Calculated properties

With DFT-r2SCAN, we obtain for Cr2Pt9Ga (No. 123) a 3d orbital population per Cr atom (occupied states) of 4.9, a centre of gravity of the occupied Cr 3d states with respect to the Fermi energy of -2.12 eV, a 5d orbital population per Pt atom (occupied states) of 8.9, a centre of gravity of the occupied Pt 5d states with respect to the Fermi energy of -3.63 eV, a 4s orbital population per Ga atom (occupied states) of 1.3 and a centre of gravity of the occupied Ga 4s states with respect to the Fermi energy of -7.07 eV.

With DFT-r2SCAN, we obtain for Sc3CoGa5 (Amm2) a 3d orbital population per Sc atom (occupied states) of 1.9, a centre of gravity of the occupied Sc 3d states with respect to the Fermi energy of -1.87 eV, a 3d orbital population per Co atom (occupied states) of 7.9, a centre of gravity of the occupied Co 3d states with respect to the Fermi energy of -1.77 eV, a 4s orbital population per Ga atom (occupied states) of 1.1 and a centre of gravity of the occupied Ga 4s states with respect to the Fermi energy of -6.93 eV.

With r2SCAN+U, we obtain for CmTiO3 (Pnma) a Cm 6d electron count per atom (filled states) of 1.2, a centroid of the occupied Cm 6d PDOS (VBM set to zero) of -5.49 eV, a Cm 5f electron count per atom (filled states) of 7.1, a centroid of the occupied Cm 5f PDOS (VBM set to zero) of -2.93 eV, a 3d orbital population per Ti atom (occupied states) of 2.1 and a barycentre of the filled part of the Ti 3d band referenced to the valence band edge Ev of -3.68 eV.

Calculations on CaGaAl (No. 129) with DFT-r2SCAN yield a 4s orbital population per Ga atom (occupied states) of 1.3, a centre of gravity of the occupied Ga 4s states with respect to the Fermi energy of -6.26 eV, a 4p orbital population per Ga atom (occupied states) of 2.9, a centre of gravity of the occupied Ga 4p states with respect to the Fermi energy of -2.58 eV, a 3p orbital population per Al atom (occupied states) of 2.2 and a centre of gravity of the occupied Al 3p states with respect to the Fermi energy of -4.05 eV.

With DFT-r2SCAN, we obtain for Ba2AgAu3Ga4 (No. 115) a 4s orbital population per Ga atom (occupied states) of 1.5, a centre of gravity of the occupied Ga 4s states with respect to the Fermi energy of -6.06 eV, a 4p orbital population per Ga atom (occupied states) of 2.5 and a centre of gravity of the occupied Ga 4p states with respect to the Fermi energy of -2.69 eV.

Calculations on Cu2AgGa8 (No. 12) with DFT-r2SCAN yield a 3d orbital population per Cu atom (occupied states) of 9.7, a centre of gravity of the occupied Cu 3d states with respect to the Fermi energy of -3.89 eV, a 4d orbital population per Ag atom (occupied states) of 9.8, a centre of gravity of the occupied Ag 4d states with respect to the Fermi energy of -5.24 eV, a 4s orbital population per Ga atom (occupied states) of 1.2 and a centre of gravity of the occupied Ga 4s states with respect to the Fermi energy of -6.02 eV.

With DFT-r2SCAN, we obtain for Ba2Pd6ZnGa (No. 12) a 5p orbital population per Ba atom (occupied states) of 6.0, a centre of gravity of the occupied Ba 5p states with respect to the Fermi energy of -13.35 eV, a 4d orbital population per Pd atom (occupied states) of 9.5, a centre of gravity of the occupied Pd 4d states with respect to the Fermi energy of -2.59 eV, a 3d orbital population per Zn atom (occupied states) of 10 and a centre of gravity of the occupied Zn 3d states with respect to the Fermi energy of -7.12 eV.

Calculations on MgHf3Ru2 (P4/mmm) with DFT-r2SCAN yield a 5d orbital population per Hf atom (occupied states) of 3.1, a centre of gravity of the occupied Hf 5d states with respect to the Fermi energy of -2.45 eV, a 4d orbital population per Ru atom (occupied states) of 7.4 and a centre of gravity of the occupied Ru 4d states with respect to the Fermi energy of -2.88 eV.

Calculations on SrMgInSn2 (I-4m2) with DFT-r2SCAN yield a 5s orbital population per In atom (occupied states) of 1.2, a centre of gravity of the occupied In 5s states with respect to the Fermi energy of -6.04 eV, a 5p orbital population per In atom (occupied states) of 2.4, a centre of gravity of the occupied In 5p states with respect to the Fermi energy of -3.48 eV, a 5s orbital population per Sn atom (occupied states) of 1.6 and a centre of gravity of the occupied Sn 5s states with respect to the Fermi energy of -7.27 eV.

Calculations on Cd2(AsO4)F (No. 15) with DFT-r2SCAN yield a 2p orbital population per O atom (occupied states) of 5.1, a barycentre of the filled part of the O 2p band referenced to the valence band edge Ev of -2.31 eV, a 2p orbital population per F atom (occupied states) of 5.8 and a barycentre of the filled part of the F 2p band referenced to the valence band edge Ev of -2.83 eV.

With DFT-r2SCAN, we obtain for TmMo2O7F (No. 13) a 5d orbital population per Tm atom (occupied states) of 1.0, a barycentre of the filled part of the Tm 5d band referenced to the valence band edge Ev of -3.28 eV, a 4d orbital population per Mo atom (occupied states) of 3.3, a barycentre of the filled part of the Mo 4d band referenced to the valence band edge Ev of -3.87 eV, a 2p orbital population per O atom (occupied states) of 4.7 and a barycentre of the filled part of the O 2p band referenced to the valence band edge Ev of -2.16 eV.

Calculations on BaCoP (No. 129) with r2SCAN+rVV10 yield a 5p orbital population per Ba atom (occupied states) of 6.0, a centre of gravity of the occupied Ba 5p states with respect to the Fermi energy of -14.07 eV, a 3d orbital population per Co atom (occupied states) of 8.0, a centre of gravity of the occupied Co 3d states with respect to the Fermi energy of -2.20 eV, a 3p orbital population per P atom (occupied states) of 4.1 and a centre of gravity of the occupied P 3p states with respect to the Fermi energy of -4.19 eV.

Calculations on Sr3CaTa2O9 (No. 14) with DFT-r2SCAN yield a 5d orbital population per Ta atom (occupied states) of 2.4, a barycentre of the filled part of the Ta 5d band referenced to the valence band edge Ev of -3.12 eV, a 2p orbital population per O atom (occupied states) of 5.1 and a barycentre of the filled part of the O 2p band referenced to the valence band edge Ev of -1.64 eV.

Calculations on Pd5Pt6Ag (No. 71) with DFT-r2SCAN yield a 4d orbital population per Pd atom (occupied states) of 9.2, a centre of gravity of the occupied Pd 4d states with respect to the Fermi energy of -2.71 eV, a 5d orbital population per Pt atom (occupied states) of 9.0, a centre of gravity of the occupied Pt 5d states with respect to the Fermi energy of -3.02 eV, a 4d orbital population per Ag atom (occupied states) of 9.8 and a centre of gravity of the occupied Ag 4d states with respect to the Fermi energy of -4.34 eV.

With r2SCAN+rVV10, we obtain for K2Na3I5 (No. 12) a 3p orbital population per K atom (occupied states) of 6.0, a barycentre of the filled part of the K 3p band referenced to the valence band edge Ev of -12.65 eV, a 5p orbital population per I atom (occupied states) of 5.7 and a barycentre of the filled part of the I 5p band referenced to the valence band edge Ev of -0.95 eV.

With r2SCAN+U, we obtain for La3PuO7 (No. 63) a 5f orbital population per Pu atom (occupied states) of 4.6, a barycentre of the filled part of the Pu 5f band referenced to the valence band edge Ev of -1.66 eV, a 2p orbital population per O atom (occupied states) of 4.7 and a barycentre of the filled part of the O 2p band referenced to the valence band edge Ev of -2.10 eV.

Calculations on C7H3KN2O6 (No. 15) with r2SCAN+rVV10 yield a 2p orbital population per N atom (occupied states) of 1.8, a barycentre of the filled part of the N 2p band referenced to the valence band edge Ev of -7.98 eV, a 1s orbital population per H atom (occupied states) of 0.6 and a barycentre of the filled part of the H 1s band referenced to the valence band edge Ev of -5.80 eV.

With DFT-r2SCAN, we obtain for Pt6ZnSn (No. 123) a 5d orbital population per Pt atom (occupied states) of 9.0, a centre of gravity of the occupied Pt 5d states with respect to the Fermi energy of -3.29 eV, a 3d orbital population per Zn atom (occupied states) of 10, a centre of gravity of the occupied Zn 3d states with respect to the Fermi energy of -6.98 eV, a 5s orbital population per Sn atom (occupied states) of 1.5 and a centre of gravity of the occupied Sn 5s states with respect to the Fermi energy of -7.73 eV.

Calculations on CuAg4In (P4/mmm) with DFT-r2SCAN yield a 5p orbital population per In atom (occupied states) of 2.4 and a centre of gravity of the occupied In 5p states with respect to the Fermi energy of -3.62 eV.

Calculations on KZnInF6 (No. 163) with DFT-r2SCAN yield a 3p orbital population per K atom (occupied states) of 6.0, a barycentre of the filled part of the K 3p band referenced to the valence band edge Ev of -9.47 eV, a 3d orbital population per Zn atom (occupied states) of 10, a barycentre of the filled part of the Zn 3d band referenced to the valence band edge Ev of -2.45 eV, a 5s orbital population per In atom (occupied states) of 0.4 and a barycentre of the filled part of the In 5s band referenced to the valence band edge Ev of -4.51 eV.

With DFT-r2SCAN, we obtain for Bi2ScIrO8 (No. 65) a 5d orbital population per Ir atom (occupied states) of 6.4, a centre of gravity of the occupied Ir 5d states with respect to the Fermi energy of -4.25 eV, a 2p orbital population per O atom (occupied states) of 4.9 and a centre of gravity of the occupied O 2p states with respect to the Fermi energy of -3.91 eV.

Calculations on C18H22Cl4N10O3Re2 (No. 12) with r2SCAN+rVV10 yield a 5d orbital population per Re atom (occupied states) of 4.7, a barycentre of the filled part of the Re 5d band referenced to the valence band edge Ev of -3.75 eV, a 2p orbital population per C atom (occupied states) of 2.8, a barycentre of the filled part of the C 2p band referenced to the valence band edge Ev of -5.98 eV, a 2p orbital population per O atom (occupied states) of 4.7 and a barycentre of the filled part of the O 2p band referenced to the valence band edge Ev of -4.14 eV.

Calculations on Mg5Al2Sn (No. 140) with DFT-r2SCAN yield a 3p orbital population per Al atom (occupied states) of 3.2, a centre of gravity of the occupied Al 3p states with respect to the Fermi energy of -2.73 eV, a 5s orbital population per Sn atom (occupied states) of 1.8, a centre of gravity of the occupied Sn 5s states with respect to the Fermi energy of -7.68 eV, a 5p orbital population per Sn atom (occupied states) of 4.1 and a centre of gravity of the occupied Sn 5p states with respect to the Fermi energy of -2.72 eV.

With DFT-r2SCAN, we obtain for Y4MgCu3 (No. 47) a 4d orbital population per Y atom (occupied states) of 2.3, a centre of gravity of the occupied Y 4d states with respect to the Fermi energy of -1.74 eV, a 3d orbital population per Cu atom (occupied states) of 9.7 and a centre of gravity of the occupied Cu 3d states with respect to the Fermi energy of -3.06 eV.